{"formula": "BaPd2Zn2(111) surface", "sg": "Fddd", "xc": "RPBE", "remark": "on (111), with the saddle 2.08 eV below the gas", "dissociative adsorption barrier of gas-phase O2 (RPBE) [eV]": 0.00}
{"formula": "Pd2GaTe", "sg": "Pmc21", "case": "(110) surface", "xc": "RPBE", "remark": "on (110), next to Ga and Pd", "dissociative adsorption barrier of gas-phase O2 (RPBE) [eV]": 0.27, "dissociative chemisorption energy of O2 with fragments on neighbouring sites at the RPBE level [eV]": -1.45}
{"formula": "Mn11Pd21(111) surface", "sg": "P4/mmm", "xc": "the study of a molecule's splitting in DFT (RPBE, on a path from the gas that only a learned potential relaxed)", "remark": "on the Mn7Pd9 side of (111)", "dissociative adsorption barrier of gas-phase O2 (RPBE) [eV]": 0.00}
{"formula": "Pd6Au2Al(301) surface", "sg": "P42/mnm", "xc": "RPBE", "remark": "on (301), with the saddle 0.51 eV below the gas", "dissociative adsorption barrier of gas-phase O2 (RPBE) [eV]": 0.00}
{"formula": "MgAg7Zn4", "sg": "Cmmm", "case": "(100) surface", "xc": "RPBE", "remark": "on (100), with the saddle 0.90 eV below the gas", "dissociative adsorption barrier of gas-phase O2 (RPBE) [eV]": 0.00}
{"formula": "HfCu(010) surface", "sg": "Cmcm", "xc": "the study of a molecule's splitting in DFT (RPBE, on a path from the gas that only a learned potential relaxed)", "remark": "on (010)", "dissociative adsorption barrier of gas-phase O2 (RPBE) [eV]": 0.00}
{"formula": "Ca3Pd4As4(121) surface", "sg": "Immm", "xc": "RPBE", "remark": "on (121), with the saddle 1.53 eV below the gas", "dissociative adsorption barrier of gas-phase O2 (RPBE) [eV]": 0.00}
{"formula": "CuGeAs2(001) surface", "sg": "I-42d", "xc": "RPBE", "remark": "on (001), nearest to As and Ge", "dissociative adsorption barrier of gas-phase O2 (RPBE) [eV]": 0.24}
{"formula": "Cu7Ge(111) surface", "sg": "Fm-3m", "xc": "RPBE", "remark": "on the Cu side of (111), nearest to Cu", "dissociative adsorption barrier of gas-phase O2 (RPBE) [eV]": 0.10}